First-principles data

harmonic transition-state theory on r2SCAN+rVV10//rev-vdW-DF2 gives H loss from cyclo[CH₂CH₂CHCHCH₂CHCHCH]* to the surface, giving cyclo[CCHCH₂CH₂CHCHCH₂CH]* + H*, on Pt(111) (remark: the same calculation in rev-vdW-DF2 missed its lab check on barriers) a decadic logarithm of the forward rate coefficient in s⁻¹ at 200 °C of 8.1, a decadic logarithm of the forward rate coefficient in s⁻¹ at 300 °C of 9.0, a decadic logarithm of the forward rate coefficient in s⁻¹ at 400 °C of 9.7 and a log10(k_rev/s⁻¹) at 300 °C, per site at unit coverages of 6.9.
HSE06 hybrid DFT gives an O atom (bonded to 2 Si at 1.66 to 1.67 Å with an angle of 130°; bonded to the added Si; 0.4 Å into the amorphous HfO2 from the SiO2/HfO2 interface nearest the channel's lower face) at Si on Hf's site (charge 0; 1.9 Å into the amorphous HfO2 from the SiO2/HfO2 interface nearest the channel's lower face) in a stack of HfO₂-on-SiO₂ dielectric stack on the (001) surface of silicon (remark: one small model of the interface; includes a wider rearrangement of the stack) a ground-state intrinsic atomic orbital (IAO) charge on the oxygen atom of -0.91 e.